1. Mo6C5 (space group C2/m): r2SCAN meta-GGA cell parameter a 5.363 Å, lattice parameter b 9.375 Å, c lattice constant 5.310 Å, crystal density 8.406 g/cm^3, mean nearest-neighbour distance 2.065 Å, angle β between the conventional lattice vectors a and c 109.8 deg
2. zinc-blende gallium(III) arsenide: PBE0 computed band gap 1.45 eV [observed: band gap = 1.43 eV (bulk)]
3. ZrTa3Nb4N8 (space group P3m1), -0.75% biaxial strain in the (0001) plane: DFT (PBE) V/N 10.8 A^3/atom
4. TaPtSe4 (space group P2/m): PBE+D3(BJ) density of states N(E) averaged over approximately EF ± 0.2 eV 0.551 states/eV per atom